Computed values

Compound & System & Method & Remark & E_vac − E_CBM [eV] \\
\hline
NiClI & ultrathin sheet, +1% in-plane biaxial strain & vdW-DF2 & doubtful & 6.21 \\
ZrSnS₄ & ultrathin sheet & HSEsol & - & 6.12 \\
KI & ultrathin sheet & DFT-LDA & - & 1.28 \\
Bi₂InSbS₆ & ultrathin sheet & PBEsol+D3 & doubtful & 4.91 \\
Bi3SbSe6 & sheet, +2% uniaxial strain in its plane, at right angles to a shortest lattice vector & rSCAN & doubtful & 5.14 \\
MoTe₂ & ultrathin sheet, +2.4% in-plane biaxial strain & GGA-PBEsol & - & 4.04 \\
As & sheet, +3% uniaxial strain in its plane, at right angles to a shortest lattice vector, other dimensions held & HSE & - & 3.63 \\
SnGeSSe & ultrathin sheet & SCAN & doubtful & 3.77 \\
GeBi₂Te₄ & ultrathin sheet, +1% in-plane biaxial strain & GGA-PBE & doubtful & 5.09 \\
ordered Sn₀.₂₅Ge₀.₇₅Se & ultrathin sheet & rSCAN & doubtful: it relaxed to a cell whose proportions differ from the given one's by over 8% & 3.36 \\
SnS₂ & ultrathin sheet, +1.5% in-plane biaxial strain & GGA-PBE & - & 5.31 \\
ZrSSe & ultrathin sheet & GGA-PBEsol & - & 5.23 \\
ZrSn₃S₈ & ultrathin sheet & PBE0@PBE & - & 5.27 \\
SnBiSbTe₄ & ultrathin sheet & GGA-PBEsol & - & 4.24 \\
BiSbSe₃ & ultrathin sheet, +2% uniaxial strain along the shortest lattice vector, other dimensions fixed & DFT-LDA & doubtful & 5.43 \\
Zr₃S₅Te & ultrathin sheet & HSEsol & doubtful: the step to a band edge, which was taken from another method's bands, may not hold here & 4.96 \\